Formula & System & Theory & Remark & +1/0 trap level above the valence band edge of 4H-SiC [eV] \\
\hline
a C dangling bond (backed by three Si) with added SH near the interface of SiO2 on the polar faces of 4H-SiC & 0.9 Å into the 4H-SiC from interface 2, the C face, (000-1), of 4H-SiC against SiO2 & HSE06 hybrid DFT & one site in one model; a lower structure may be missing; this method missed its lab check & 0.41 \\